- V2NaCs3Cl9 [C2/m]: r²SCAN+U+rVV10 hole effective mass at 15° from [101] 6.8 m_0, hole effective mass along b 44 m_0
- Ag2GeS3 [P21/c]: r2SCAN meta-GGA average partial charge on silver by Bader partitioning 0.45 e, average partial charge on germanium by Bader partitioning 1.41 e, average partial charge on sulfur by Bader partitioning -0.77 e
- PdLi2O2 [Immm]: r2SCAN meta-GGA electron effective mass m* 0.98 m_0
- RhPtF6 [P-1]: r2SCAN meta-GGA B/G 2.16, longitudinal speed of sound 3.66 km s⁻¹, shear wave velocity 1.96 km s⁻¹, average elastic wave velocity vm 2.19 km s⁻¹, Debye temperature 281 K, κ_min 0.79 W/(m K)